Al8As7Sb (#216), Cu-for-Al substitution (CuAl), site 16e of an ordered alloy, neighbours 3×As and 1×Sb, ⟨d⟩ = 2.49 Å by DD-RSH-CAM (remark: this charge state isn't settled) => nearest-neighbour distance dNN of Cu (neighbour: As), charge +1 2.38 angstrom, magnitude of the Cu displacement from its lattice site for defect charge +1 0.25 angstrom, nearest-neighbour distance dNN of Cu (neighbour: As), charge 0 2.40 angstrom, magnitude of the Cu displacement from its lattice site for defect charge 0 0.21 angstrom, nearest-neighbour distance dNN of Cu (neighbour: As), charge -1 2.40 angstrom, magnitude of the Cu displacement from its lattice site for defect charge -1 0.16 angstrom